{"compound": "rutile germanium dioxide", "space_group": "P4_2/mnm", "system": "W-for-Ge substitution (W_Ge), substituted fraction x = 1/16", "method": "r²SCAN", "substitutional energy [eV]": 0.51}
{"compound": "In2GaSb3", "space_group": "P21", "system": "Al substituting for Ga, 1 in 4", "method": "HSE", "remark": "doubtful: it includes the strain energy of another functional's geometry", "substitutional energy [eV]": -0.11}
{"compound": "AgGa6Sn", "space_group": "P4/mmm", "system": "Mg-for-Ag substitution (Mg_Ag), substituted fraction x = 1/4", "method": "PET-MAD-S 1.6 (machine-learned potential)", "substitutional energy [eV]": -0.34}
{"compound": "Sr3MgP", "space_group": "Pm-3m", "system": "Sb-for-P substitution (Sb_P), substituted fraction x = 1/8", "method": "PET-OMat-S (machine-learned potential)", "substitutional energy [eV]": 1.19}
{"compound": "Ta3Al2C", "space_group": "P4_132", "system": "Cl-for-C substitution (Cl_C), substituted fraction x = 1/4", "method": "AM05", "substitutional energy [eV]": 3.04}
{"compound": "TiZr2TaSe8", "space_group": "C2/m", "system": "Te-for-Se substitution (Te_Se) (site 1 of 4), substituted fraction x = 1/16", "method": "MS1", "remark": "doubtful: it includes the strain energy of another functional's geometry", "substitutional energy [eV]": 0.54}
{"compound": "NbWIrO9", "space_group": "P3", "system": "N-for-O substitution (N_O) (next to 1 Ir and 1 W), substituted fraction x = 1/27", "method": "GGA-PBEsol", "remark": "doubtful: the cell isn't fully relaxed", "substitutional energy [eV]": 3.21}
{"compound": "trigonal lithium niobate", "system": "Ag-for-Li substitution (Ag_Li), substituted fraction x = 1/8", "method": "r²SCAN", "substitutional energy [eV]": 4.14}